Computed values

Ru(0001)-(2×2) with 0.25 ML of O in hcp sites, Br atom (bonded to Si) of intact adsorbed SiBr4, coverage 0.99 per nm² by RPBE ΔSCF on r2SCAN+rVV10 geometries (remark: not checked against measurements; at best metastable, as a reacted form is lower) -> core-level Br 3d5/2 binding-energy shift (relative to Br bonded to Si in gaseous SiBr4, after adding the adsorbate-free surface's work function) -2.05 eV
clean CoSi2(111) surface with Si–Co–Si trilayer termination, Br atom (in Br3Ti; bonded to Ti, and to Si of the surface; one of 2 alike) of reacted TiBr4 (split into Br3Ti (on Co and Si) and Br (on Co and Si)), coverage 0.91 per nm² by PBEsol ΔSCF on r2SCAN+rVV10 geometries (remark: not checked against measurements; other products may be lower) -> core-level Br 3d5/2 binding-energy shift (relative to Br bonded to Ti in gaseous TiBr4, after adding the adsorbate-free surface's work function) -1.97 eV